DFT results

Q: What does r2SCAN+D3(BJ) give for NSe2 (Im-3, no. 204)?
A: The density is 4.114 g/cm³, the mean distance to the nearest neighbour is 1.711 Å, the lattice constant a is 9.409 Å and the mean distance from the Se site to its first shell of neighbours is 1.711 Å.

Task: estimate the r2SCAN result for NbNi2 (Fd-3m, no. 227) (+0.8% (001) biaxial strain).
Answer: density 9.098 g/cm³, mean distance to the nearest neighbour 2.511 Å, shortest distance from Ni to its first shell of neighbours 2.379 Å, longest distance from Ni to its first shell of neighbours 2.399 Å and strain normal to the (001) plane -0.869 %

Task: estimate the r2SCAN result for BaCu3Si (P4/nmm, no. 129).
Answer: density 6.233 g/cm³, mean distance to the nearest neighbour 2.578 Å, lattice constant a 6.212 Å, lattice constant c 4.917 Å and mean distance from the Cu site to its first shell of neighbours 2.410 Å

Q: What does r2SCAN give for NaGaAs (C2/m, no. 12)?
A: The density is 4.250 g/cm³, the mean distance to the nearest neighbour is 2.638 Å, the lattice constant a is 10.10 Å, the lattice constant b is 3.908 Å, the lattice constant c is 7.617 Å and the β of the conventional cell is 119.4 °.

Task: estimate the r2SCAN result for CsMnFeCl6 (P-31c, no. 163) (remark: not the ground state).
Answer: density 2.706 g/cm³, mean distance to the nearest neighbour 2.534 Å, lattice constant a 6.420 Å and lattice constant c 15.70 Å

Q: What does r2SCAN give for Hf2PdC (Cmcm, no. 63)?
A: The density is 12.77 g/cm³, the mean distance to the nearest neighbour is 2.380 Å, the lattice constant a is 3.212 Å, the lattice constant b is 16.53 Å, the lattice constant c is 4.656 Å and the mean distance from the C site to its 6 nearest neighbours is 2.292 Å.

Q: What does r2SCAN give for PbSi6CGe6 (R3m, no. 160)?
A: The density is 4.652 g/cm³, the mean distance to the nearest neighbour is 2.362 Å, the lattice constant a is 3.883 Å, the lattice constant c is 67.54 Å and the mean distance from the Pb site to its first shell of neighbours is 2.305 Å.

Task: estimate the PBEsol result for full-Heusler ZrCo2Ga (-2% (001) biaxial strain).
Answer: density 8.813 g/cm³, mean distance to the nearest neighbour 2.575 Å, shortest distance from Co to its first shell of neighbours 2.575 Å, longest distance from Co to its first shell of neighbours 2.575 Å and strain normal to the (001) plane 2.471 %

Task: estimate the r2SCAN result for Ta2V2HfCr7Mo4 (I-42m, no. 121).
Answer: density 10.26 g/cm³, mean distance to the nearest neighbour 2.602 Å, lattice constant a 6.079 Å, lattice constant c 12.18 Å and mean distance from the Hf site to its 8 nearest neighbours 2.676 Å

Q: What does PBEsol give for MgY2Se4 (Ama2, no. 40)?
A: The density is 3.859 g/cm³, the mean distance to the nearest neighbour is 2.635 Å, the lattice constant a is 8.468 Å and the lattice constant c is 12.71 Å.

Q: What does r2SCAN give for LuCu2Ni2In (P-4m2, no. 115)?
A: The density is 10.24 g/cm³, the mean distance to the nearest neighbour is 2.599 Å, the lattice constant a is 4.970 Å, the lattice constant c is 7.016 Å and the mean distance from the Lu site to its 16 nearest neighbours is 2.945 Å.

Q: What does PBEsol give for CsScTe2 (P63/mmc)?
A: The density is 5.214 g/cm³, the mean distance to the nearest neighbour is 3.130 Å, the lattice constant a is 4.283 Å, the lattice constant c is 17.37 Å and the mean distance from the Cs site to its 6 nearest neighbours is 3.700 Å.

Task: estimate the PBEsol result for RhCoAl2 (Pm-3m, no. 221).
Answer: density 7.324 g/cm³, mean distance to the nearest neighbour 2.480 Å and lattice constant a 5.806 Å

Q: What does PBEsol give for MgBeSnPbAs4 (C2, no. 5) (C2-ordered)?
A: The density is 5.422 g/cm³, the mean distance to the nearest neighbour is 2.404 Å, the lattice constant a is 8.248 Å, the lattice constant b is 11.88 Å, the lattice constant c is 13.02 Å and the β of the conventional cell is 108.4 °.

Q: What does HSE06 give for Cu6PNbS8 (P-4m2, no. 115)?
A: The density is 3.487 g/cm³, the mean distance to the nearest neighbour is 2.239 Å, the lattice constant a is 8.045 Å, the lattice constant c is 5.604 Å and the mean distance from the Cu site to its first shell of neighbours is 2.497 Å.

Task: estimate the PBEsol result for FePd (R-3m).
Answer: density 10.18 g/cm³, mean distance to the nearest neighbour 2.642 Å, lattice constant a 2.668 Å, lattice constant c 12.88 Å and mean distance from the Pd site to its 12 nearest neighbours 2.655 Å

Q: What does r2SCAN give for HfTa2C (Amm2, no. 38)?
A: The density is 14.46 g/cm³ and the mean distance to the nearest neighbour is 2.186 Å.

Q: What does PBEsol give for UNi2Si2 (P4/nmm, no. 129) (remark: not the ground state)?
A: The density is 9.569 g/cm³, the mean distance to the nearest neighbour is 2.418 Å, the lattice constant a is 3.938 Å, the lattice constant c is 9.212 Å and the mean distance from the Ni site to its first shell of neighbours is 2.288 Å.

Q: What does PBEsol give for MnCo2Al3 (P4/mmm, no. 123)?
A: The density is 6.026 g/cm³, the mean distance to the nearest neighbour is 2.458 Å, the lattice constant a is 2.817 Å, the lattice constant c is 8.810 Å and the mean distance from the Co site to its 8 nearest neighbours is 2.443 Å.

Q: What does PBEsol give for Rh3Co5 (I-4m2)?
A: The density is 10.72 g/cm³, the mean distance to the nearest neighbour is 2.517 Å, the lattice constant a is 3.594 Å, the lattice constant c is 14.48 Å and the mean distance from the Co site to its 12 nearest neighbours is 2.542 Å.

Q: What does r2SCAN give for BeMg2Zn2SeTe4 (Cm, no. 8)?
A: The density is 4.609 g/cm³, the mean distance to the nearest neighbour is 2.566 Å, the lattice constant a is 35.30 Å, the lattice constant b is 4.281 Å, the lattice constant c is 7.433 Å and the β of the conventional cell is 93.68 °.

Task: estimate the PBEsol result for Ta6NiAs2 (P-62m).
Answer: density 14.80 g/cm³, mean distance to the nearest neighbour 2.590 Å, lattice constant a 6.949 Å, lattice constant c 3.473 Å and mean distance from the Ta site to its first shell of neighbours 2.867 Å

Task: estimate the r2SCAN result for HfCr3C2N2 (C2/m).
Answer: density 8.655 g/cm³, mean distance to the nearest neighbour 2.046 Å, lattice constant a 11.56 Å, lattice constant b 2.867 Å, lattice constant c 4.911 Å and β of the conventional cell 114.3 °

Q: What does r2SCAN give for ScAlN2 (C2/m)?
A: The density is 4.168 g/cm³, the mean distance to the nearest neighbour is 2.095 Å, the lattice constant a is 10.06 Å, the lattice constant b is 3.032 Å, the lattice constant c is 5.292 Å and the β of the conventional cell is 99.58 °.

Task: estimate the r2SCAN result for ZrV2CrC4 (R3m, no. 160).
Answer: density 6.134 g/cm³, mean distance to the nearest neighbour 2.125 Å, lattice constant a 3.061 Å, lattice constant c 29.34 Å and mean distance from the V site to its 6 nearest neighbours 2.112 Å

Task: estimate the r2SCAN+D3(BJ) result for InGaAlSe3 (Cm).
Answer: density 4.708 g/cm³, mean distance to the nearest neighbour 2.469 Å, lattice constant a 16.85 Å, lattice constant b 3.835 Å, lattice constant c 10.08 Å and β of the conventional cell 103.8 °

Task: estimate the PBEsol result for Ba2Sr2SnS5 (P1, no. 1) (ordering with P1 symmetry, 50% of pairs unlike).
Answer: density 4.267 g/cm³, mean distance to the nearest neighbour 2.916 Å, lattice constant a 7.453 Å, lattice constant b 7.465 Å and lattice constant c 11.42 Å

Task: estimate the r2SCAN result for RuGaCl6 (R-3).
Answer: density 3.818 g/cm³, mean distance to the nearest neighbour 2.375 Å, lattice constant a 5.992 Å, lattice constant c 16.09 Å and mean distance from the Cl site to its 2 nearest neighbours 2.385 Å

Q: What does r2SCAN give for Ti3Cr2 (I4/mmm, no. 139)?
A: The density is 5.607 g/cm³, the mean distance to the nearest neighbour is 2.558 Å, the lattice constant a is 3.065 Å, the lattice constant c is 15.61 Å and the mean distance from the Ti site to its first shell of neighbours is 2.848 Å.

Q: What does HSE06 give for Ba2SrCaS4 (Cmmm, no. 65)?
A: The density is 3.745 g/cm³ and the mean distance to the nearest neighbour is 3.058 Å.

Q: What does PBEsol give for Co3PtN (P-4m2, no. 115) (remark: not the ground state)?
A: The density is 12.28 g/cm³, the mean distance to the nearest neighbour is 2.018 Å, the lattice constant a is 3.739 Å, the lattice constant c is 3.733 Å and the mean distance from the Co site to its 2 nearest neighbours is 1.869 Å.

Task: estimate the HSE06 result for ZnSnHg4S2Se4 (Cm).
Answer: density 6.782 g/cm³, mean distance to the nearest neighbour 2.530 Å, lattice constant a 7.335 Å, lattice constant b 12.63 Å, lattice constant c 7.242 Å and β of the conventional cell 94.38 °